{"formula": "Bi4PO4Br", "sg": "C2/m, No. 12", "case": "at the lattice parameters of Bi4PO4I", "xc": "PBEsol", "mean distance to the nearest neighbour [Å]": 2.408, "mean distance from the Br site to its 22 nearest neighbours [Å]": 3.687}
{"formula": "SnSTe", "case": "two-dimensional (2D) nanosheet, at the lattice parameters of MoSTe", "xc": "PBE", "mean distance to the nearest neighbour [Å]": 2.816, "height between the outermost atoms [Å]": 5.709, "mean distance from the Sn site to its 6 nearest neighbours [Å]": 2.954}